DFT results

At the r²SCAN level, BBaBiO4 (Pnma) shows an average on-site force constant of Ba of 95 N/m, an average on-site force constant of Bi of 277 N/m, an average on-site force constant of B of 618 N/m and an average on-site force constant of O of 258 N/m.

According to r²SCAN, AgCuGa2O4 (P-6m2) has an average on-site force constant of Ag of 143 N/m, an average on-site force constant of Cu of 168 N/m, an average on-site force constant of Ga of 276 N/m and an average on-site force constant of O of 237 N/m.